compound; symmetry; system; functional; remark; result
Ti₃SiC₂; #194; cadmium hopping between interstitial positions; optB86b-vdW on r2SCAN geometries; not checked against measurements; "activation energy for migration within the (001) plane 0.58 eV; dissolution energy of Cd at the rate-limiting saddle point (reference: bulk cadmium) 3.07 eV"
layer of (100)-oriented o-Hf₀.₅Zr₀.₅O₂ with an amorphous SiO₂ underlayer; -; "Si atom (bonded to 4 O at 1.57 to 1.65 Å; 3.5 Å from the defect's centre; 0.9 Å into the amorphous SiO2 from the interface) at an O vacancy with 2 Al in place of Hf and Zr beside it (charge 0; 1.1 Å into the orthorhombic Hf0.5Zr0.5O2 from the interface) in a stack"; HSE06 ΔSCF; "atoms' shifts narrowly missed their lab check; one small model of the interface; the alloy is an ordered stand-in; the frozen core made Si's shifts 12% too large in test molecules"; XPS binding-energy shift of Si 2p from the same atom's defect-free value 0.28 eV
ordered In₀.₅Ga₀.₅As; -; Ga PKA, CuAu ordered zinc-blende supercell of 144 atoms at 0 K, atom with 4 As bonds kicked with 13.1 eV along [0.79 -1 -0.08], 30° off the nearest bond direction, passing within 0.6 Å of the Ga atom 4.1 Å ahead, single trajectory; r2SCAN molecular dynamics; -; "PKA displacement at t = 59.08 fs 2.32 Å; PKA displacement at t = 89.02 fs 2.98 Å; PKA displacement at t = 128.94 fs 3.43 Å; PKA displacement at t = 196.44 fs 3.91 Å; PKA displacement at t = 293.42 fs 4.29 Å; PKA displacement at t = 435.81 fs 3.69 Å"
near-interface V_O at the cation-terminated In₀.₅Ga₀.₅As(001)/Al₂O₃ interface; -; 2.0 Å into the amorphous Al2O3 from interface 1, the upper cation-terminated (001) face of In0.5Ga0.5As against Al2O3, total charge +2, reaction: H in the O vacancy + H on a nearby anion → the vacancy + H2; HISS + transition-state theory with a kT/h prefactor; "one path at one site in one model; not checked against measurements"; "lg(kf/s⁻¹), ZPE-corrected, at 125 °C -7.1; lg(kf/s⁻¹), ZPE-corrected, at 400 °C 1.3; log10 kr (s⁻¹, ZPE-corrected, T = 125 °C) -0.1; log10 kr (s⁻¹, ZPE-corrected, T = 400 °C) 5.4"
amorphous indium-gallium oxide (1:1 In:Ga); -; "O atom (neighbours Ga at 1.83 Å (which has 4 O), In at 2.06 Å (5 O), In at 2.26 Å (5 O); 3.36 Å from the defect) at an O vacancy with one H 3.7 Å away (charge -1; as H on metal; the missing O was bonded to 1 In and 2 Ga; the metals nearest to the vacant site are In at 1.5 Å, In at 2.0 Å, In at 2.4 Å, In at 3.3 Å and Ga at 3.3 Å)"; HSE06 on r2SCAN geometries; "such values missed their lab check; a learned potential made the glass; it may ionize in a larger cell; metals trap two of the electrons, and in HSE06 such forms are almost never as stable as charge +1"; "¹⁷O QCC (C_Q) 4.27 MHz; EFG tensor asymmetry 0.58"
m-HfO₂; -; oxygen–titanium defect pair (Oᵢ–Ti_{Hf}), charge -1, spin 1/2, about C1 symmetry, nucleus: O with 1 O at 2.03 Å and 3 Hf at 2.08 to 2.22 Å, 2.03 Å from the atom with the most spin; r2SCAN on HSE06 geometries; "this charge is never the stable one; in a test radical the isotropic part was over 25% off the all-electron value"; "isotropic ¹⁷O hyperfine constant A_iso -69.9 MHz; ¹⁷O dipolar hyperfine coupling T (A∥ = a_iso + 2T) -64.7 MHz"
F-43m SiGe host with zinc incorporated at 3.12% of the silicon lattice positions (7.3×10²⁰ cm⁻³); -; ordered alloy, neutral dopants in a periodic supercell, undoped r2SCAN lattice parameters, without SOC; TASK on r2SCAN geometries; not checked against measurements; hole Fermi energy (Ev − EF) with the acceptors replaced by host atoms and their holes compensated by jellium 0.498 eV
diffusion of the interstitial H along the Σ5 (310)[001] symmetric tilt grain boundary in θ-CuAl2; -; -; RPBE; not checked against measurements; segregation energy of the defect from the CuAl₂ lattice interior (negative = trapped at the boundary) 0.03 eV
isolated Co adatom on 2 ML of pseudomorphic Ir on Rh(111); -; -; DFT-PBEsol; the added element's arrangement is assumed; "shortest distance to an Ir atom at the most stable adsorption site 2.36 Å; vertical distance above the outermost atom of the clean surface, at the minimum-energy site 1.78 Å; atoms-in-molecules (AIM) charge at the lowest-energy site 0.38 e; magnitude of the adatom's Hirshfeld magnetic moment (spin only) at the lowest-energy site 1.96 μB; energy of the hcp hollow relative to the fcc hollow -0.081 eV"
rhombohedral perovskite LaAlO₃; -; carbon hopping between interstitial positions, path: the lowest for long-range travel, charge -2; DFT-r2SCAN; "rough, as the host's stress is far from linear; a rival form or path lies close; it may have changed its form; not checked against measurements"; "Em at +2% biaxial (001) in-plane strain 1.936 eV; minimum hopping barrier among orientations at ε = -1% under uniaxial stress σ ∥ [100] 2.164 eV"
initially unpassivated silver (111) surface with hydrogen adsorbed to an areal density of 6.9 atoms/nm²; -; reaction H(g) → H(surface), 0.86 nm² supercell; RPBE//r2SCAN+rVV10; r2SCAN+rVV10 missed its lab check; average reaction energy from zero to this coverage -1.97 eV
OSG (SiCOH) with a Si-CH₂-Si to Si-O-Si ratio of 1:3 (Si₃₂C₁₆O₄₈H₃₂ cell); -; reaction Si-O + CH3OH → Si-OCH3 + H-O of one molecule with one Si-O bond, transition state of attack on Si bonded to 3 O and 1 C at one representative 1.62 Å bond, displacing O bonded to 2 Si at 133° to that bond; r2SCAN+rVV10; "the glass is a bond-switching model; the highest of 2 saddles"; "wavenumber of the imaginary mode with the remaining glass immobilised 197 cm⁻¹; separation between the Si under attack and the departing O 1.92 Å; internuclear distance r between the attacked silicon and the oxygen of the attacking molecule 1.83 Å; separation of the migrating hydrogen from the molecule-derived oxygen 1.47 Å; O···H distance (leaving atom to transferred atom) 1.03 Å"
alpha-Al₂O₃; -; iridium interstitial defect (Irᵢ), charge +2, spin 1/2, about Ci symmetry, nucleus: Ir with 6 O at 2.03 to 2.22 Å and 2 Al at 2.29 Å, part of the defect and with the most spin; DD-PBE0 on HSE06 geometries; "transition-metal guests' couplings missed their lab check; the orbital term is left out, and may be large; the isotropic part lacks core polarization"; anisotropic ¹⁹³Ir hyperfine constant b (A∥ = a + 2b) 17.5 MHz
pristine monoclinic ZrO₂(1̄11); -; "surface Zr atom (bonded to 6 O, and to C of the adsorbate; 1.3 Å below the adsorbate-free surface's top heavy atom; one of 3 alike) beside intact adsorbed MgCp2, 0.75 nm⁻² coverage"; HSE06 ΔSCF on r2SCAN+rVV10 geometries; "its lab check passed, but had no case like this; partly dissociated, with a bond stretched by over 18%; less sure for a transition metal in a compound"; EB(Zr 3d5/2) − EB(substrate Zr 3d5/2) 0.01 eV
ordered In₀.₂₅Al₀.₇₅As; #215; tantalum substitutional on aluminum (Ta_{Al}), chemically ordered alloy; DFT-r2SCAN; -; "nearest-neighbour distance dNN of Ta (neighbour: As), charge +2 2.50 Å; Ta dopant offset from the lattice site at q = +2 0.02 Å; nearest-neighbour distance dNN of Ta (neighbour: As), charge +1 2.53 Å; Ta dopant offset from the lattice site at q = +1 0.01 Å; nearest-neighbour distance dNN of Ta (neighbour: As), charge 0 2.55 Å; Ta dopant offset from the lattice site at q = 0 0.00 Å"
Hf₀.₅Zr₀.₅O₂ (Pca2₁) doped with Ti at 12.5% of the cation sublattice; -; film orientation (001), biaxial strain 0%, one Hf₁₄Zr₁₄Ti₄O₆₄ SQS, switching path: uniform, via tetragonal; r2SCAN+rVV10; "this method missed its lab check; the tetragonal structure is distorted; real films switch at far lower fields"; "Ec,int from the path's maximum slope, forward direction 10.3 MV/cm; intrinsic coercive field for backward switching, from the steepest slope of the energy path 12.9 MV/cm"
amorphous In-Ga-Zn-O (In:Ga:Zn = 3:1:2); -; "12 O atoms (those within 4 Å of the defect) at interstitial H (charge -1; as H on metal; nearest metals Zn at 1.7 Å, In at 1.9 Å, In at 2.2 Å, In at 2.8 Å and In at 3.2 Å)"; DFT-r2SCAN; "not checked against measurements; a learned potential made the glass; usually not the lowest form at this charge; without the cell's charged background, about 0.2 eV higher per unit of positive charge"; mean initial-state chemical shift in O 1s binding energy with respect to the same sites in the defect-free host -0.05 eV
hydrogen-passivated Si(100)-2×1 surface with one H bonded to each dimer Si atom; -; reaction Si-H* + AlH3(NMe3) → Si-AlH2(NMe3)* + H2 (ligand exchange on a hydrogen-ended surface), cell area 1.18 nm²; r2SCAN+rVV10; "not checked against measurements; includes a rearrangement after desorption"; effective activation barrier E_eff (maximum height of any state above any preceding state, desorption included) 1.16 eV
amorphous Ga-Zn oxide (Ga:Zn = 1:1); -; "O atom (bonded to 2 Ga and 1 Zn; 3.20 Å from the defect) at an O vacancy (charge 0; the missing O was bonded to 1 Ga and 2 Zn; nearest metals Ga at 1.5 Å, Zn at 1.6 Å, Zn at 1.8 Å, Zn at 2.9 Å and Zn at 3.8 Å)"; LAK on r2SCAN geometries; "such values missed their lab check; a learned potential made the glass"; ¹⁷O QCC (C_Q) 4.64 MHz
wurtzite AlN; P63mc; Si on Al's site next to a vacancy of Al, net spin 2 μB at charge 0 and 1 μB at charge -1; DD-r2SCAN; -; "trap level Et − Ev (0/-1) 2.57 eV; trap depth Ec − Et (0/-1) 4.08 eV"
wurtzite GaN; #186; iron–boron defect pair (Fe_{Ga}–B_{Ga}), charge +1, spin 3, about C1 symmetry, nucleus: Fe with 4 N at 1.94 to 2.06 Å, part of the defect and with the most spin; DFT-HSE06; "transition-metal guests' couplings missed their lab check; a state with opposed spins is lower; not HSE06's ground state; the orbital term is left out, and may be large"; "isotropic ⁵⁷Fe hyperfine coupling constant A_iso -12.8 MHz; anisotropic ⁵⁷Fe hyperfine coupling constant b (A∥ = a + 2b) -0.15 MHz"
amorphous In-Zn oxide (In:Zn = 1:5); -; "O atom (bonded to 3 In and 1 Zn; 3.24 Å from the defect) at interstitial H (charge +1; as a hydroxyl; nearest metals Zn at 2.4 Å, Zn at 2.4 Å, Zn at 2.6 Å, Zn at 2.6 Å and In at 2.7 Å)"; LAK on r2SCAN geometries; "such values missed their lab check; a learned potential made the glass"; ¹⁷O QCC (C_Q) 1.54 MHz
cubic Y₂O₃; -; zinc substitutional on yttrium (Zn_{Y}), charge 0, spin 1/2, on the Y site with 6 O at a mean 2.28 Å, about C1 symmetry, nucleus: Y with 6 O at 2.23 to 2.37 Å, 2.37 Å from the atom with the most spin; DFT-HSE06; "a lower, rearranged state exists; the isotropic part lacks core polarization"; "⁸⁹Y principal hyperfine coupling constant (smallest in magnitude) 4.92 MHz; intermediate-magnitude principal value of the ⁸⁹Y hyperfine tensor 5.02 MHz; ⁸⁹Y HFC principal value (largest in magnitude) 5.56 MHz"
CH₃CHOH/Ru(0001) precovered with hfac at a density of 1.3 nm⁻²; -; 1.59 nm² cell, hfac: hexafluoroacetylacetonate; RPBE//rev-vdW-DF2; "the same calculation in rev-vdW-DF2 missed its lab check on clean surfaces; the clean surface's cell may differ in width"; change in adsorbate binding energy from the clean surface (positive = weakened, negative = strengthened) -0.08 eV
a Si vacancy near the interface of SiO2 on Si0.75Ge0.25(110) strained to Si; -; 0.8 Å into the Si0.75Ge0.25 from interface 1, at a site bonded to 1 O + 3 Si; TASK; "one site in one model; includes a wider rearrangement of the stack; a charge may be bound only by the small cell; the same calculation in HSE06 missed its lab check"; (0/-1) charge transition level above the VBM of Si₀.₇₅Ge₀.₂₅ 0.27 eV
sodium in place of an molybdenum atom in amorphous MoN; -; mean value over the sites sampled; RPBE on r2SCAN geometries; "not checked against measurements; a learned potential made the glass; other atoms move most in some hops; some hops don't start from their lowest state; some hops end in hardly any well; only 2 sites gave a value; sites were chosen for an easy hop of the host's atom"; migration energy for exchange with a neighbouring Mo vacancy 0.31 eV
bixbyite In2O3; Ia-3; F on O's site next to a vacancy of In, on the In site with 6 O neighbours at a mean 2.19 Å, net spin 1 μB at charge +1 and 0 μB at charge 0; DFT-HSE06; "one charge is never the lowest (negative U); a lower electronic state was found; such barriers missed their lab check, and real ones can be far lower"; "Eb,n (classical, CC diagram, q = +1 before capture) 0.10 eV; Marcus electron-capture barrier, q = +1 0.09 eV"
TiSi₂; #70; osmium hopping between interstitial positions, a is the shortest and c the longest lattice vector; DFT-r2SCAN; -; "QTAIM charge of Os in the ground-state configuration -2.76 e; μ(Os) in the lowest-energy state 0 μB; relaxation volume in the lowest-energy state 27.4 Å3; closest Os-Si contact in the lowest-energy structure 2.23 Å; closest Os-Ti contact in the lowest-energy structure 2.58 Å"
amorphous In-Ga-Zn-O (In:Ga:Zn = 1:3:2); -; "O atom (bonded to 2 Ga and 1 Zn; 3.36 Å from the defect) at interstitial H (charge +1; as a hydroxyl; nearest metals Ga at 2.3 Å, Zn at 2.4 Å, Zn at 2.5 Å, Zn at 2.7 Å and Ga at 2.9 Å)"; LAK on r2SCAN geometries; "such values missed their lab check; a learned potential made the glass; includes a lasting rearrangement of the glass"; ¹⁷O QCC (C_Q) 3.73 MHz
amorphous indium-zinc oxide (2:1 In:Zn); -; "O atom (bonded to 3 In; to 3 In and 1 Zn without the defect; 1.89 Å from the defect) at an O vacancy (charge +2; the missing O was bonded to 4 In; nearest metals In at 2.4 Å, In at 2.5 Å, In at 2.5 Å, In at 2.7 Å and Zn at 3.5 Å)"; LAK on r2SCAN geometries; "such values missed their lab check; a learned potential made the glass; the sign means little, as η is near 1"; ¹⁷O QCC (C_Q) -4.43 MHz
amorphous form of Ga₂O₃; -; O atom (bonded to 3 Ga at 1.84 to 1.89 Å) (the 4th highest in coupling of 4 such), non-defective cell, melt-quench realization 5; HSE06 on r2SCAN geometries; "such values missed their lab check; a learned potential made the glass"; ¹⁷O QCC (C_Q) 3.54 MHz
amorphous indium-zinc oxide (1:3 In:Zn); -; "O atom (of a hydroxyl; neighbours Zn at 2.04 Å (which has 4 O), Zn at 2.07 Å (4 O), In at 2.31 Å (6 O); H at 1.005 Å; 1.01 Å from the defect) at interstitial H (charge +1; as a hydroxyl; nearest metals Zn at 2.2 Å, Zn at 2.5 Å, In at 2.7 Å, In at 2.8 Å and Zn at 2.8 Å), broadening of 1 eV, energy axis shifted so the ZnO peak matches experiment"; LAK with a full core hole on r2SCAN geometries; "not checked against measurements; a learned potential made the glass"; O K-edge XANES peak cross-section (only peak) 1.19 Mb